{"compound": "a-InGaZnO₄ (cooling rate 3 K/ps)", "system": "O atom (bonded to 1 In and 2 Ga at 1.80 to 2.25 Å), quenched structure 2, no defects", "method": "r2SCAN with semicore states", "remark": "such values missed their lab check; a learned potential made the glass; the sign means little, as η is near 1", "¹⁷O quadrupole coupling constant (C_Q) [MHz]": 5.40}